Compound & Space group & System & Functional & Remark & Result \\
\hline
Ru$_2$Al$_3$ & I4/mmm, no. 139 & vacancy-assisted indium migration, at an Al lattice site with a paired Al vacancy, rich limits bounded by the pure elements or by spontaneously forming vacancies, no competing compounds included & PBEsol on r²SCAN geometries & the same calculation in r2SCAN missed its lab check; an upper bound; diffusion in real samples may be far faster & Ru-rich activation energy for diffusion via equilibrium vacancies 3.09 eV; Al-rich activation energy for diffusion via equilibrium vacancies 4.21 eV \\
monoclinic ZrO$_2$($\bar{1}$11) with a bridging hydroxyl coverage of 4.5 OH/nm² & - & reaction (O)2Zr(NEtMe)2* + H2O → (O)2Zr(NEtMe)(OH)* + HNEtMe (co-reactant's ligand exchange; following O-H* + Zr(NEtMe)4 → O-Zr(NEtMe)3* + HNEtMe and then O-H* + O-Zr(NEtMe)3* → (O)2Zr(NEtMe)2* + HNEtMe; the grafted Zr is bonded to four O of the surface), slab model with a 1.33 nm² lateral cell & ωB97M-V//r²SCAN+rVV10 & not checked against measurements; the reference surface relaxed to a lower form & reaction energy for the lowest-energy site found, between separated reactants and separated products -0.61 eV \\
arsenic vacancy near the HfO$_2$/GaAs(110) interface & - & depth 5.0 Å into GaAs from interface 1 (top GaAs(110)/HfO$_2$ interface), bonded to 4 Ga & HSE06 & one site in one model; a metastable level; this method missed its lab check & thermodynamic transition level ε(+1/0) relative to the valence band maximum of amorphous HfO$_2$ 4.22 eV; energy from the +1/0 transition level up to the amorphous HfO$_2$ CBM 1.34 eV; thermodynamic charge-state transition energy (0/-1) from the valence band top of GaAs 0.71 eV; energy from the 0/-1 defect transition level up to the GaAs CBM 0.54 eV; thermodynamic transition level ε(0/-1) relative to the valence band maximum of amorphous HfO$_2$ 4.14 eV; energy from the 0/-1 transition level up to the amorphous HfO$_2$ CBM 1.42 eV \\
thermal ALD of NiAl on Al-terminated NiAl(100) from Ni(EtCp)2, then AlH3(N(CH3)3) & - & doses: 10 Pa for 2 s then 100 Pa for 10 s, with 5 s purges & a mean-field microkinetic model on r²SCAN+rVV10//rev-vdW-DF2 (worse than guessing on published processes) & this model missed its lab check; the model has no sink for the precursor's carbon, so any that stays limits growth; the cycles deposit an excess of the co-reactant's metal, with solid Al4C3 favoured; the co-reactant alone keeps depositing its own metal & net number of Al atoms deposited per unit area per cycle at 200 °C 1400 atoms/nm²; net number of Ni atoms deposited per unit area per cycle at 200 °C 0.041 atoms/nm² \\